According to r2SCAN+rVV10, Au2RuO5 (P21/c) has a largest atom-resolved magnetic moment of 0.99 μ_B, a spontaneous magnetization of 0.00 T, a magnitude of the spin polarisation P at the Fermi energy of 0.00 % and a lowest energy among non-FM spin configurations, referenced to FM of -63 meV per magnetic atom.